Calculations on high-temperature clinoenstatite (MgSiO3) [C2/c] with r²SCAN yield a shear modulus of 68 GPa and a Young's modulus of 172 GPa. Measurements on MgSiO3 (bridgmanite, Pnma) find a shear modulus of 184.2 GPa. Measurements on MgSiO3 (phase not stated) find a Young's modulus of 90 GPa (ceramic).
Calculations on Ti2ZnN MAX phase with r²SCAN yield a shear modulus of 103 GPa and a Young's modulus of 252 GPa.
Calculations on MgW15Rh48 [Fmm2] with r²SCAN yield a shear modulus of 148 GPa and a Young's modulus of 381 GPa.
With r²SCAN, we obtain for LiLaBi2 [P4/nmm] a shear modulus of 25 GPa and a Young's modulus of 62 GPa.
Calculations on GdCuS2 [P21/c] with r2SCAN+rVV10 yield a shear modulus of 46 GPa and a Young's modulus of 118 GPa.
With r2SCAN+rVV10, we obtain for zeta′-Ag2Ga a shear modulus of 33 GPa and a Young's modulus of 89 GPa.
With r2SCAN+rVV10, we obtain for BaMg11Hg [C2/m] a shear modulus of 26 GPa and a Young's modulus of 62 GPa.
With r2SCAN+rVV10, we obtain for BiVO4 [Pbcn] a shear modulus of 40 GPa and a Young's modulus of 106 GPa.
With r2SCAN+U, we obtain for Na2Ni3O5 [C2/m] a shear modulus of 78 GPa and a Young's modulus of 196 GPa.
With r2SCAN+rVV10, we obtain for La2MgAl7 [P-4m2] a shear modulus of 34 GPa and a Young's modulus of 88 GPa.
Calculations on Hf3SiN [Cmcm] with r²SCAN yield a shear modulus of 111 GPa and a Young's modulus of 277 GPa.
Calculations on CaLaPd2In4 [Amm2] with r²SCAN yield a shear modulus of 30 GPa and a Young's modulus of 78 GPa.
With r²SCAN, we obtain for BaPd2In3 [Cmcm] a shear modulus of 24 GPa and a Young's modulus of 65 GPa.
With r²SCAN, we obtain for MnFeB2 [Pmc2_1] a shear modulus of 176 GPa and a Young's modulus of 404 GPa.
With GGA-PBEsol, we obtain for Mo6Co7 [R-3m] a shear modulus of 142 GPa and a Young's modulus of 367 GPa.
Calculations on Sr2GdMoO6 [P2_1/c] with r²SCAN yield a shear modulus of 59 GPa and a Young's modulus of 155 GPa.
Calculations on SmCuIn [P-62m] with r²SCAN yield a shear modulus of 32 GPa and a Young's modulus of 85 GPa.
Calculations on Cu2SiSe2S [Cmc21] with r²SCAN yield a shear modulus of 34 GPa and a Young's modulus of 89 GPa.
With r²SCAN, we obtain for Zr2CTe [R3m] a shear modulus of 100 GPa and a Young's modulus of 243 GPa.
With r²SCAN, we obtain for In2GaP3 [I-4m2] a shear modulus of 40 GPa and a Young's modulus of 101 GPa.
With r²SCAN, we obtain for La6Rh3Au [P21/m] a shear modulus of 13 GPa and a Young's modulus of 36 GPa.
With r²SCAN, we obtain for Rb2WO4 [C2/m] a shear modulus of 10 GPa and a Young's modulus of 27 GPa.
With r²SCAN, we obtain for Pd5SnSi [P4/mmm] a shear modulus of 66 GPa and a Young's modulus of 176 GPa.
Calculations on In3Te4 [R-3m] with r2SCAN+rVV10 yield a shear modulus of 17 GPa and a Young's modulus of 43 GPa.